First-principles data

Crystal & Case & Method & Remark & Result \\
\hline
near-interface Ga dangling bond backed by three N, Al$_{2}$O$_{3}$ on Al$_{0.25}$Ga$_{0.75}$N(0001) & 0.9 Å into the Al0.25Ga0.75N from interface 1, the Ga face, (0001), of Al0.25Ga0.75N against Al2O3, total charge 0, reaction: Ga-H + HF → Ga-F + H2 & RPBE & one path at one site in one model; an end point may not be fully relaxed; the products have a lower arrangement; not checked against measurements & energy of the reaction end point, taking the isolated charge-neutral passivated site plus HF(g) as zero 0.66 eV \\
gas-phase dissociative electron attachment e⁻ + InMe2(O2CH) → InMe(O2CH)⁻ + CH3 & - & r2SCAN-D4//ωB97X-D3(BJ) & not checked against measurements & thermochemical threshold at 0 K 0.70 eV \\